formula; space group; method; result
CaLaGa2; Fm-3m; r²SCAN; DOS at EF 0.65 per eV per atom
Ni12GaSn3; P4/mmm; r²SCAN; "d ln μ/d ln V of the magnetic moment μ 1.47; bulk modulus under hydrostatic loading 189 GPa"
Ni8Ga2Al; Immm; r²SCAN; volume 11.7 Å³ per atom
NaPbBr2Cl; Cmcm; r²SCAN shifted to the HSE06 gap+SOC; "static refractive index n(0) 2.11; electronic contribution to the dielectric constant 4.43; n at 589 nm 2.20; double refraction at long wavelengths 0.127; 589 nm birefringence 0.166; νd 15"
Y3Ag2Si3; Cmcm; r²SCAN; "ρλ figure of merit along the worst transport axis 68.3 ×10⁻¹⁶ Ω m²; spin polarisation of the current 23 %"
Cs7Cd3Br13; I4/mcm; r²SCAN+rVV10 shifted to the HSE06 gap; "RI at 589 nm (polarization ⊥ c) 1.79; refractive index at 589 nm for light polarized along c 1.81"
NiRh2Zn; I-4m2; HSE; computed VBM–CBM gap 0.00 eV
PdInTiTe3; P21/m; r²SCAN+rVV10; DOS at EF 0.41 per eV per atom
Mg4Pd3Pt2; P-3m1; r²SCAN; "mean Mg Bader volume 5.3 Å^3; mean Pd Bader volume 21.7 Å^3; mean Pt Bader volume 26.6 Å^3"
Mg3PdGa2Al3; P-62m; r²SCAN; B0 76 GPa
Cu4AuZn4; I4/mmm; r²SCAN; "Cu 3d contribution to N(EF) in states per eV per Cu atom 0.082; Au 5d contribution to N(EF) in states per eV per Au atom 0.073; Zn 3d contribution to N(EF) in states per eV per Zn atom 0.007"
Ac2MgIrO6; P21/c; r²SCAN; "O 2p electron count per atom (filled states) 4.9; EF-referenced center of mass of the occupied O 2p partial DOS -3.94 eV"
Ni2PtGe; I4/mcm; r²SCAN; DOS at EF 0.36 per eV per atom
Rb2LaUSe4; P2/m; r²SCAN+rVV10; volume 32.9 Å³ per atom
MgTaRu2; Fm-3m; r²SCAN; "Re εr at 633 nm wavelength 11; imaginary part of the dielectric constant at a wavelength of 633 nm 24"
Ca2Pd3CuSb4; P-4m2; r²SCAN; "spectral position of the reflectivity minimum 540 nm; reflectivity at the bottom of the spectral dip 25 %"
La3GaCrS7; P63; r²SCAN; crystal density 4.60 g/cm³
Be3Mn4Ge3O12S; P-43n; r²SCAN+U; "shortest Be–O bond length 1.64 Å; shortest Ge–O bond length 1.75 Å; shortest Mn–O bond length 2.06 Å; shortest Mn–S bond length 2.45 Å"
Y5Au2Sb; I4/mcm; r²SCAN; "R at λ = 450 nm 35 %; R at λ = 550 nm 44 %; R at λ = 633 nm 50 %; R at λ = 650 nm 51 %"
Zr6BSb2; P-62m; r²SCAN; "Sb 5p electron count per atom (filled states) 3.6; EF-referenced center of mass of the occupied Sb 5p partial DOS -3.73 eV"
C6H8Cl2CuN2; C2/m; r²SCAN+rVV10; energy offset ΔE to the next same-spin valence band 0.00 eV
Ba3CoN3; P63/m; r²SCAN; "average QTAIM charge of Ba 1.28 e; average QTAIM charge of Co 0.79 e; average QTAIM charge of N -1.54 e"
MgNb4VO12; P1; r²SCAN+U; "elastic tensor component C24 16.7 GPa; elastic tensor component C25 -1.2 GPa; elastic tensor component C26 -0.2 GPa; elastic tensor component C34 10.3 GPa; elastic tensor component C35 -1.3 GPa; elastic tensor component C36 -0.4 GPa"
CsCoOsP2; I-4m2; r²SCAN; "volume-normalized absorption cross section of a small nanosphere in water (400–700 nm) 16 μm²/μm³; volume-normalized absorption cross section of a small nanosphere in water (700–1350 nm) 3.7 μm²/μm³"
Fr2ScTe3; Cmcm; r²SCAN+rVV10; "shortest Sc–Te bond length 2.70 Å; shortest Fr–Te bond length 3.94 Å"
Ca3EuN2I2; Pm; r²SCAN; formation energy per atom -1.37 eV per atom
K2Ag2ZrSe4; C222; r²SCAN+rVV10; "dE_g/dP 21.6 meV/GPa; computed band gap volume deformation potential -0.57 eV; computed volume deformation potential of the minimum direct band gap 1.89 eV; bulk modulus under hydrostatic loading 26.6 GPa"
Tl3PaS4; Cmmm; r²SCAN+rVV10; volume 28.2 Å³ per atom
Hf5Ir6Zn; Immm; r²SCAN; "Re εr at 633 nm wavelength 5.9; imaginary part of the dielectric constant at a wavelength of 633 nm 20"
La2Pd3AgSb4; P-4m2; r²SCAN; average interband dielectric loss factor ε″ over the 800–2500 nm band 27
LaPdP; P-6m2; r²SCAN; ρλ figure of merit along the worst transport axis 47.4 ×10⁻¹⁶ Ω m²
CaMgAu; P4/nmm; r²SCAN; "intraband plasma frequency 5.30 eV; rms Fermi velocity ⟨v_F²⟩^(1/2) 6.91 ×10⁵ m/s; interconnect figure of merit ρλ 12.9 ×10⁻¹⁶ Ω m²; minimum plasma frequency 4.13 eV; max. plasma freq. 5.79 eV; product of bulk resistivity and mean free path (ρ0λ) along the optimal axis 10.8 ×10⁻¹⁶ Ω m²"